{"compound": "TaS2I2", "space_group": "P-1", "method": "HSE06+D3", "magnetization M [μB/atom]": 0.00}
{"compound": "ZrTiCo2", "space_group": "Fm-3m", "method": "DFT-r2SCAN", "magnetization M [μB/atom]": 0.46}
{"compound": "SrZnO2", "space_group": "Pnma", "method": "r²SCAN+rVV10", "magnetization M [μB/atom]": 0.00}
{"compound": "B1 ScAs", "method": "r²SCAN+rVV10", "magnetization M [μB/atom]": 0.00}
{"compound": "F8 Li2 Pb1 Zr1", "space_group": "I-4", "method": "DFT-r2SCAN", "magnetization M [μB/atom]": 0.00}
{"compound": "SnO", "space_group": "I41/a", "method": "DFT-r2SCAN", "magnetization M [μB/atom]": 0.00}
{"compound": "L12 TiCo3", "method": "DFT-r2SCAN", "magnetization M [μB/atom]": 0.71}
{"compound": "Cs7 Li2 O8 Si2", "space_group": "P-1", "method": "DFT-PBE", "magnetization M [μB/atom]": 0.00}
{"compound": "ZrHgCdIn", "space_group": "Pmmm", "method": "DFT-PBE", "magnetization M [μB/atom]": 0.00}
{"compound": "BaZnSbF", "space_group": "P4/nmm", "method": "r²SCAN+rVV10", "magnetization M [μB/atom]": 0.00}
{"compound": "Al3 Au1 Ir5 Zr1", "space_group": "I4/mmm", "method": "DFT-r2SCAN", "magnetization M [μB/atom]": 0.00}
{"compound": "1T-TaSe2", "space_group": "P-3m1", "method": "r²SCAN+rVV10", "magnetization M [μB/atom]": 0.00}
{"compound": "Ni2 Y1 Zr1", "space_group": "P21/m", "method": "DFT-r2SCAN", "magnetization M [μB/atom]": 0.00}
{"compound": "Pb1 S2", "space_group": "I4/mcm", "method": "r²SCAN+rVV10", "magnetization M [μB/atom]": 0.00}
{"compound": "Na4 S4 Sn1", "space_group": "P-421c", "method": "r²SCAN+rVV10", "magnetization M [μB/atom]": 0.00}
{"compound": "RbBeVO4", "space_group": "F-43m", "method": "DFT-r2SCAN", "magnetization M [μB/atom]": 0.00}
{"compound": "ThRuSn", "space_group": "Pnma", "method": "DFT-r2SCAN", "magnetization M [μB/atom]": 0.00}
{"compound": "CoO2H", "space_group": "R-3m", "method": "r²SCAN+U", "magnetization M [μB/atom]": 0.00}
{"compound": "Tb3Ni4Cd2", "space_group": "Immm", "method": "DFT-r2SCAN", "remark": "4f moments left out", "magnetization M [μB/atom]": 0.00}
{"compound": "cubic fluorite SnO2", "method": "DFT-PBE", "magnetization M [μB/atom]": 0.00}
{"compound": "Ca1 Ir1 Pd1 Si2", "space_group": "I-4m2", "method": "DFT-r2SCAN", "magnetization M [μB/atom]": 0.00}
{"compound": "Au1 Se1", "space_group": "C2/m", "method": "r²SCAN+D4", "magnetization M [μB/atom]": 0.00}
{"compound": "In1 Pd2 Ti2", "space_group": "P4/mbm", "method": "DFT-PBE", "magnetization M [μB/atom]": 0.00}
{"compound": "Al3 Bi1 O6", "space_group": "P-3", "method": "r²SCAN+D4", "magnetization M [μB/atom]": 0.00}
{"compound": "1T-MnO2", "method": "r²SCAN+U", "magnetization M [μB/atom]": 1.00}
{"compound": "Sr2Mo2Ni15", "space_group": "R-3m", "method": "DFT-r2SCAN", "magnetization M [μB/atom]": 0.32}
{"compound": "LiAgF6", "space_group": "R-3", "method": "r²SCAN+rVV10", "magnetization M [μB/atom]": 0.00}
{"compound": "Au1 Ni1 Sb2", "space_group": "Pnnm", "method": "DFT-r2SCAN", "magnetization M [μB/atom]": 0.00}
{"compound": "zavaritskite (BiOF)", "space_group": "P4/nmm", "method": "r²SCAN+rVV10", "magnetization M [μB/atom]": 0.00}
{"compound": "In1 Ni2 Tb5", "space_group": "P212121", "method": "DFT-r2SCAN", "remark": "4f moments left out", "magnetization M [μB/atom]": 0.00}
{"compound": "Ir1 Lu1 Si3", "space_group": "I4mm", "method": "DFT-r2SCAN", "magnetization M [μB/atom]": 0.00}
{"compound": "Ca1 Ga1 Si1", "space_group": "I41md", "method": "DFT-r2SCAN", "magnetization M [μB/atom]": 0.00}